Calculated properties

1. bimolecular gas-phase exchange ZrCl4 + SiF4 → ZrCl3F + SiClF3: ωB97X-D3(BJ) d(Zr-Cl) for the reacting bond of reactant 1 2.31 angstrom, Mayer bond order of the reacting Zr-Cl bond in the first reactant 1.12, net charge on the Zr atom in reactant 1 by Hirshfeld partitioning 0.63 e, separation between the Si and F atoms of the second reactant's reacting bond 1.57 angstrom, Si–F Mayer bond order in the second reactant (reacting bond) 1.20, Hirshfeld charge on Si in the second reactant 0.69 e
2. unpassivated θ-TaN(0001), Ta-terminated, ordered monolayer of the phosphonic acid C18H39O3P (R-PO(OH)2 → RPO3H* + ½ H2, R = octadecyl), 3.36 molecules per nm², 1 per cell: optB88-vdW on rev-vdW-DF2 geometries (remark: not checked against measurements; the uncoated surface has a lower, rebuilt form; a packing that reacted further is lower, so the layer may not last) energy of reaction per attached molecule starting from the unfunctionalised substrate and the gas (negative if downhill) -5.04 eV
3. amorphous 2:1:1 indium-gallium-zinc oxide, O atom (bonded to 2 In, 1 Ga and 1 Zn; to 2 In and 1 Ga without the defect; 2.52 Å from the defect) at an O vacancy with one H 2.1 Å away (charge -1; as H on metal; the missing O was bonded to 2 Ga and 1 Zn; the metals nearest to the vacant site are Ga at 1.6 Å, Zn at 1.9 Å, Ga at 1.9 Å, Ga at 2.7 Å and Zn at 3.4 Å): HSE06 on r²SCAN geometries (remark: such values missed their lab check; a learned potential made the glass; it may ionize in a larger cell; metals trap two of the electrons, and in HSE06 such forms are almost never as stable as charge +1) ¹⁷O QCC (C_Q) 2.87 MHz
4. a-In-Sn-Zn-O (In:Sn:Zn = 4:1:1) containing an H_i defect: HISS + transition-state theory with r²SCAN prefactors (remark: a learned potential made the glass; the activation energy is too high, to judge by measurements on In-Ga-Zn oxides) sample-to-sample standard deviation of the diffusion activation energy, charge +1, 100–400 °C 0.24 eV
5. clean AlN(10-10), C atom (in C9H24HfN3; bonded to 3 H and N; C-N 1.45 Å; one of 2 alike) of reacted Hf(NEtMe)4 (split into C9H24HfN3 (on Al and N) and C3H8N (on Al)), coverage 0.59 per nm²: PBEsol ΔSCF on r²SCAN+rVV10 geometries (remark: not checked against measurements; other products may be lower) core-level C 1s binding-energy shift relative to C bonded to 3 H and N in gaseous Hf(NEtMe)4, a mean over 4 such atoms 0.18 eV
6. zinc-blende boron phosphide (space group F-43m, cubic), F_P, charge -1, 1 unpaired electron, F relaxed off the site, no free-carrier scattering, 1e20 defects/cm³: PBEsol (partly with r²SCAN force constants) + T-matrix and Boltzmann transport (remark: the same calculation in r2SCAN missed its lab check on dopants that give free carriers; leaves out scattering by the defect's spin or reorientation; from a small supercell, whose images affect the defect strongly) average inverse relaxation time for phonon-defect scattering at 1.5 THz (mass term only) 0.0056 ns⁻¹, average inverse relaxation time for phonon-defect scattering at 2 THz (mass term only) 0.018 ns⁻¹, average inverse relaxation time for phonon-defect scattering at 3 THz (mass term only) 0.093 ns⁻¹, average inverse relaxation time for phonon-defect scattering at 4 THz (mass term only) 0.31 ns⁻¹, average inverse relaxation time for phonon-defect scattering at 6 THz (mass term only) 2.2 ns⁻¹, average inverse relaxation time for phonon-defect scattering at 8 THz (mass term only) 10 ns⁻¹
7. amorphous 1:4:1 indium-gallium-zinc oxide, Ga atom (bonded to 5 O; 2.83 Å from the defect) at interstitial H (charge -1; as a hydroxyl; nearest metals Zn at 2.4 Å, Ga at 2.4 Å, Ga at 2.4 Å, Ga at 2.5 Å and Ga at 2.7 Å): r2SCAN meta-GGA (remark: such values missed their lab check; a learned potential made the glass; metals trap two of the electrons, and in HSE06 such forms are almost never as stable as charge +1; includes a lasting rearrangement of the glass) quadrupole interaction constant C_Q of the ⁷¹Ga nucleus 12.0 MHz, η (EFG) 0.71
8. zinc-blende Si0.5Ge0.5, nearest-neighbor P_Si–V_Ge pair, an ordered alloy, net spin 1 μB at charge 0 and 0 μB at charge -1: HISS (remark: the same atoms are lower as another defect; such values missed their lab check) emission FWHM at 0 K for electron capture in charge state 0 0.08 eV, PL band width W(0 K) for hole capture by the -1 state 0.06 eV
9. monoclinic HfO2(001) hydroxylated to 7.6 bridging OH nm⁻², ordered monolayer of the silanetriol C12H28O3Si (O-H* + R-Si(OH)3 → O-Si(OH)2R* + H2O, R = dodecyl), 3.79 molecules per nm², 1 per cell: r²SCAN+rVV10 on rev-vdW-DF2 geometries (remark: not checked against measurements; the silanes aren't cross-linked) energy of reaction per attached molecule starting from the unfunctionalised substrate and the gas (negative if downhill) -2.14 eV
10. hydroxylated α-cristobalite SiO2(101) (single silanols, 4.9 OH/nm²), reaction O-H* + Ti(OtBu)4 → O-Ti(OtBu)3* + tBuOH (first ligand exchange), 1.63 nm² cell: HSE06-D3(BJ)//r²SCAN+rVV10 calculated band gap of the thin slab before the reaction step (surface states included) 7.76 eV, vacuum-aligned highest occupied eigenvalue of the initial slab -9.20 eV, vacuum-aligned lowest empty level of the slab before the surface reaction -1.44 eV, calculated gap between the highest occupied and lowest unoccupied levels of the thin slab at the transition state (surface states included) 5.43 eV, calculated thin-slab band gap including surface states after the reaction and removal of any gaseous product 5.96 eV, vacuum-referenced highest occupied level of the reacted slab once any volatile product has desorbed -7.49 eV
11. Mo2N (space group I41/amd), free-standing 1.19 nm thick (001) film, 18 atomic layers, 300 K, current along the more conductive in-plane <100> axis: PBEsol + non-self-consistent spin-orbit coupling on rescaled r²SCAN geometries (remark: not checked against measurements) conductance per unit width in the ballistic limit (Fermi energy shifted by -0.2 eV) 11.7 G₀/nm, conductance per unit width in the ballistic limit (Fermi energy shifted by -0.1 eV) 11.3 G₀/nm, conductance per unit width in the ballistic limit (Fermi energy shifted by +0.1 eV) 10.2 G₀/nm, conductance per unit width in the ballistic limit (Fermi energy shifted by +0.2 eV) 10.6 G₀/nm
12. boundary diffusion of Sn in hcp Ru along the (11-21)[1-100] symmetric tilt boundary: r2SCAN meta-GGA (remark: this method missed its lab check) E_seg relative to the most stable bulk Ru site (negative = bound) -0.53 eV
13. gallium zinc oxide (amorphous, 5 Ga per 1 Zn), O atom (bonded to 3 Ga; 2.79 Å from the defect) at an O vacancy holding one H (charge +1; as H on metal; the missing O was bonded to 3 Ga; nearest metals Ga at 1.6 Å, Ga at 1.9 Å, Ga at 2.3 Å, Ga at 3.2 Å and Ga at 3.6 Å): r2SCAN meta-GGA (remark: such values missed their lab check; a learned potential made the glass; includes a lasting rearrangement of the glass) ¹⁷O QCC (C_Q) 5.81 MHz, η (EFG) 0.33
14. gallium zinc oxide (amorphous, 2 Ga per 1 Zn), O atom (bonded to 2 Ga and 2 Zn; 3.61 Å from the defect) at interstitial H (charge -1; as a hydroxyl; nearest metals Zn at 2.3 Å, Ga at 2.4 Å, Ga at 2.5 Å, Zn at 2.6 Å and Ga at 3.3 Å): LAK on r²SCAN geometries (remark: such values missed their lab check; a learned potential made the glass; it may ionize in a larger cell; metals trap two of the electrons) ¹⁷O QCC (C_Q) 3.86 MHz
15. α-gallium nitride, Li_Ga, neutral, 2 unpaired electrons, averaged over directions: PBEsol (partly with r²SCAN force constants) + T-matrix and Boltzmann transport (remark: the same calculation in r2SCAN missed its lab check; leaves out scattering by the defect's spin or reorientation; the change in the bonds probably reaches beyond the atoms calculated; from a small supercell, whose images affect the defect strongly; sensitive to a small gap between the defect's levels) phonon thermal conductivity at 300 K and a defect density of 1 × 10¹⁷ cm⁻³ 224 W/(m K), κ_lat(300 K) at a defect concentration of 1×10¹⁸ cm⁻³ 218 W/(m K), phonon contribution to the thermal conductivity at 300 K with 1 × 10¹⁹ defects per cm³ 182 W/(m K), lattice heat conductivity for 1 × 10²⁰ defects per cubic centimetre at 300 K 92.1 W/(m K)
16. elementary step (CH3)3CNH2* → CH3C(CH2)(CH3)NH2* + H* on Ir(111) precovered with 1.9 cyclopentadienyl groups per nm², 1.61 nm² cell: r²SCAN+rVV10//rev-vdW-DF2 (remark: the same calculation in rev-vdW-DF2 missed its lab check on clean surfaces' barriers; the layer has a lower arrangement that the search missed; the clean surface's cell may differ in width) ΔΔE_TS (covered − clean, each vs. gas phase) 0.52 eV
17. a Ga dangling bond (backed by two Sb and one O) near the interface of Al2O3 on Ga-terminated GaSb(001), 0.2 Å into the GaSb from interface 1, the upper cation-terminated (001) face of GaSb against Al2O3, total charge 0, reaction: Ga• + H2O → Ga-OH + H: r2SCAN meta-GGA (remark: one path at one site in one model; more than one step, with one saddle converged; the released atom ends up bonded, not free; the products have a lower arrangement; not checked against measurements) activation energy for the reverse reaction, E_a,r 0.86 eV
18. molybdenum disulfide (MoS2) (space group P63/mmc, hexagonal), 2H polytype, in shear on (10-10) along [-12-10], other stresses relaxed: r²SCAN+rVV10 (remark: past the first instability in r2SCAN+rVV10) ε_⊥ (normal to the slip plane) at shear strain γ = 17.5% 3.0 %, ε_⊥ (normal to the slip plane) at shear strain γ = 21% 4.1 %, ε_⊥ (normal to the slip plane) at shear strain γ = 24.5% 5.3 %
19. ordered Ga0.875Al0.125As (space group F-43m, cubic), Mn_Al, an ordered alloy: DD-RSH-CAM nearest-neighbour Mn–As distance, charge state 0 2.52 angstrom, Δr(Mn) from the lattice site, q = 0 0.03 angstrom, nearest-neighbour Mn–As distance, charge state -1 2.53 angstrom, Δr(Mn) from the lattice site, q = -1 0.03 angstrom
20. free-standing wurtzite (P6_3mc) ZnO(10-10) slab with 6 cation layers, 2×1 cell, bare, doped with 1 In for Zn and 1 N for O per 34 Å² cell, dopants in the middle layers: r²SCAN+rVV10 (remark: not checked against measurements) average effective coordination number (ECN) of indium atoms 4.0, average In bond length 2.090 angstrom, mean In Bader charge 1.72 e, mean cation CN of N 4, average N bond length 1.970 angstrom, mean N Bader charge -1.50 e
21. Si3N4 with an overlayer of SiO2, O atom (bonded to 2 Si at 1.61 to 1.67 Å with an angle of 126°; 2.4 Å from the defect's centre; 0.8 Å into the amorphous Si3N4 from the interface) at a Si dangling bond (backed by two N and one O) with added Br (charge 0; 0.2 Å into the amorphous SiO2 from the interface) in a stack: HSE06 ΔSCF (remark: atoms' shifts narrowly missed their lab check; one small model of the interface; includes this model's interface dipole) O 1s binding energy shift relative to the average inside the defect-free amorphous SiO2 -0.30 eV
22. borophosphosilicate glass (BPSG) with 3 B and 2 P atoms per 14 Si atoms (Si28B6P4O75 cell), reaction P=O + H2 → P(H)-OH of one molecule with one P=O bond, at one 1.46 Å bond picked for a low transition state, with the attacked P bonded to O at 1.46, O at 1.55, O at 1.57 and O at 1.57 Å, and the double bond's O to 1 P: PBE0-D3(BJ) on r²SCAN+rVV10 geometries (remark: the glass is a bond-switching model; the highest of 2 saddles; a higher saddle may lie on the way) calculated band gap E_g at Γ for the transition structure 7.61 eV
23. niobium disilicide (NbSi2) (space group P6222, hexagonal), Ni solute, rich limits set by the pure elements or spontaneous vacancies, ignoring other compounds: PBEsol on r²SCAN geometries (remark: not checked against measurements) equilibrium interstitial diffusion activation energy Q in the Nb-rich limit, measured from its lowest-energy site 2.99 eV, equilibrium interstitial diffusion activation energy Q in the Si-rich limit, measured from its lowest-energy site 2.74 eV
24. the first transition state in the aqueous cleavage of the Si-C bond of SiF3-C2H5 (a cluster model of a low-k film, as made or after a plasma) by F⁻, 3 further explicit waters, etchant at 1 mol/L, associative path; at this point: Si-F forms and Si-O forms: B3LYP-D4/C-PCM Si(central)–C(leaving) bond length 1.862 angstrom, absolute value of the imaginary frequency 93 cm⁻¹